HISS run on Cd2Zn2S3Se (space group No. 38), neutral Se(S) (site 1 of 2), cell size N_atoms = 32 finished: theoretical widest band gap in the vicinity of the Fermi level = 2.514 eV, theoretical energy of the lowest unoccupied state relative to the highest occupied state = 2.514 eV
HSE06 hybrid DFT run on RaCdSbF (space group No. 129), neutral Sb(Cd), cell size N_atoms = 32 finished: theoretical widest band gap in the vicinity of the Fermi level = 0.372 eV, theoretical energy of the lowest unoccupied state relative to the highest occupied state = 0.000 eV
r2SCAN meta-GGA run on MgAg2SnTe4 (space group No. 82), Ga(Sn), substituted fraction x = 1/5 finished: theoretical widest band gap in the vicinity of the Fermi level = 0.677 eV, theoretical energy of the lowest unoccupied state relative to the highest occupied state = 0.000 eV
DSH run on double perovskite MgLa2GeO6, Ag(Mg), substituted fraction x = 1/4 finished: theoretical widest band gap in the vicinity of the Fermi level = 3.234 eV, theoretical energy of the lowest unoccupied state relative to the highest occupied state = 3.080 eV, total spin moment m_s of the cell = 1 μB, largest local spin magnetic moment μ_spin = 0.610 μB
DFT (PBEsol) run on ordered Ta0.5Nb1.5O5 (space group No. 1), neutral Vac(Nb) (site 1 of 3), cell size N_atoms = 28 (remark: doubtful: it relaxed to a cell whose proportions differ from the given one's by over 8%) finished: theoretical widest band gap in the vicinity of the Fermi level = 1.153 eV, theoretical energy of the lowest unoccupied state relative to the highest occupied state = 1.153 eV
HLE16 run on FrZnAs (space group P-6m2) finished: theoretical widest band gap in the vicinity of the Fermi level = 0.886 eV, theoretical energy of the lowest unoccupied state relative to the highest occupied state = 0.886 eV
HSE06 hybrid DFT run on InAl7P6As2 (space group No. 8), neutral As(Al) (site 4 of 7), cell size N_atoms = 32 finished: theoretical widest band gap in the vicinity of the Fermi level = 0.332 eV, theoretical energy of the lowest unoccupied state relative to the highest occupied state = 0.232 eV
r2SCAN+D3(BJ)-ATM run on Al7P6As (space group Imm2), Sn substituting for Al (site 1 of 4), 1 in 14 finished: theoretical widest band gap in the vicinity of the Fermi level = 1.750 eV, theoretical energy of the lowest unoccupied state relative to the highest occupied state = 0.000 eV